Computed values

Q: What does r2SCAN+rVV10 give for atomic N adsorbed on GaN(0001), with three F for every four top Ga atoms (coverage 0.95 per nm²) (remark: the slab has an unscreened polarization field; a bond of the surface opens)?
A: The shortest bond from adsorbate N to surface Ga is 1.92 Å and the shortest bond from adsorbate N to surface N is 1.36 Å.